α-gallium nitride, defect pair of a Cd substitutional on Ga and a Cd substitutional on Ga, charge -1, spin 1/2, about Cs symmetry, nucleus: Cd with 4 N at 2.15 to 2.19 Å, part of the defect, 2.19 Å from the atom with the most spin, the higher in isotropic coupling's size of 2 such
functional: HSE06
remark: the isotropic part lacks core polarization
principal ¹¹¹Cd hyperfine value (smallest in size): 199 MHz
principal ¹¹¹Cd hyperfine value (middle in size): 276 MHz
principal ¹¹¹Cd hyperfine value (largest in size): 300 MHz